Simulation summary

RhOSe in P-1 | r2SCAN+rVV10 | mass density: 7.36 g/cm3 | formation energy with respect to competing phases: 103 meV/atom | crystal binding energy relative to isolated atoms: 4.45 eV/atom | Fermi-level density of states: 0.38 per eV per atom
Au2RuO6 in P-4n2 | r2SCAN+U | mass density: 8.52 g/cm3 | formation energy with respect to competing phases: 133 meV/atom
Ni2MoO5 in P-1 | r2SCAN+U | mass density: 5.82 g/cm3 | formation energy with respect to competing phases: 45 meV/atom
MgZnNiPtS4 in Pc | r2SCAN+rVV10 | mass density: 5.60 g/cm3 | formation energy with respect to competing phases: 195 meV/atom | crystal binding energy relative to isolated atoms: 4.08 eV/atom
CsBeVS3 in Pnma | r²SCAN | mass density: 3.56 g/cm3 | formation energy with respect to competing phases: 33 meV/atom | crystal binding energy relative to isolated atoms: 4.31 eV/atom
FeSnSe3 in P-1 | r2SCAN+rVV10 | mass density: 5.90 g/cm3 | formation energy with respect to competing phases: 98 meV/atom | crystal binding energy relative to isolated atoms: 3.63 eV/atom
Sr2OTe in P4/nmm | r²SCAN | mass density: 4.86 g/cm3 | crystal binding energy relative to isolated atoms: 4.68 eV/atom
Sc2Ta3Ir5 in Cmcm | r²SCAN | mass density: 15.72 g/cm3 | formation energy with respect to competing phases: 92 meV/atom | crystal binding energy relative to isolated atoms: 7.50 eV/atom | Fermi-level density of states: 0.53 per eV per atom
ScIn2N3 in P3m1 | r²SCAN | mass density: 5.80 g/cm3 | formation energy with respect to competing phases: 84 meV/atom | crystal binding energy relative to isolated atoms: 4.57 eV/atom
InB in Immm | r²SCAN | mass density: 5.99 g/cm3 | formation energy with respect to competing phases: 340 meV/atom | crystal binding energy relative to isolated atoms: 3.95 eV/atom | Fermi-level density of states: 0.25 per eV per atom
CuZrO3 in P21/m | r²SCAN | mass density: 6.02 g/cm3 | formation energy with respect to competing phases: 145 meV/atom | crystal binding energy relative to isolated atoms: 6.03 eV/atom
NbF4 in C2/m | r2SCAN+rVV10 | mass density: 5.08 g/cm3 | crystal binding energy relative to isolated atoms: 5.33 eV/atom [measured: NbF4 (I4/mmm): density = 4.01 g/cm³ (powder, directly observed density)]
SrTi3O4 in Cmcm | r2SCAN+U | mass density: 4.54 g/cm3 | formation energy with respect to competing phases: 93 meV/atom
Y2TiO5 in P21/c | r²SCAN | mass density: 5.16 g/cm3 | crystal binding energy relative to isolated atoms: 7.08 eV/atom
NiRuTaTe2 in P21/m | r2SCAN+rVV10 | mass density: 9.66 g/cm3 | crystal binding energy relative to isolated atoms: 5.33 eV/atom | Fermi-level density of states: 0.434 per eV per atom
TaNb2C2 in P-3m1, no spin | r²SCAN | mass density: 10.01 g/cm3 | crystal binding energy relative to isolated atoms: 7.80 eV/atom | Fermi-level density of states: 0.559 per eV per atom
Y2PtSe4 in Pbam | r2SCAN+rVV10 | mass density: 6.95 g/cm3 | formation energy with respect to competing phases: 43 meV/atom | crystal binding energy relative to isolated atoms: 5.29 eV/atom
TiC10 in Cmmm | r²SCAN | mass density: 2.83 g/cm3 | formation energy with respect to competing phases: 266 meV/atom | crystal binding energy relative to isolated atoms: 7.26 eV/atom | Fermi-level density of states: 0.14 per eV per atom
Mg3MoN4 in P63mc | r²SCAN | mass density: 3.66 g/cm3 | formation energy with respect to competing phases: 8 meV/atom | crystal binding energy relative to isolated atoms: 4.73 eV/atom
CrVOI2 in P42/mmc | r²SCAN | mass density: 4.99 g/cm3 | formation energy with respect to competing phases: 190 meV/atom | crystal binding energy relative to isolated atoms: 3.85 eV/atom
YScTe3 in C2/c | r2SCAN+rVV10 | mass density: 5.34 g/cm3 | formation energy with respect to competing phases: 9 meV/atom | crystal binding energy relative to isolated atoms: 4.77 eV/atom
Ni3P in P42/n | r2SCAN+rVV10 | mass density: 8.13 g/cm3 | crystal binding energy relative to isolated atoms: 5.00 eV/atom | Fermi-level density of states: 0.559 per eV per atom [measured: Ni3P (I-4): density = 7.833 g/cm³ (x-ray)]
FeZrO4 in P21/c | r2SCAN+U | mass density: 5.43 g/cm3 | formation energy with respect to competing phases: 108 meV/atom
Zn4MoN4 in P21 | r²SCAN | mass density: 6.07 g/cm3 | formation energy with respect to competing phases: 38 meV/atom | crystal binding energy relative to isolated atoms: 3.69 eV/atom | Fermi-level density of states: 0.03 per eV per atom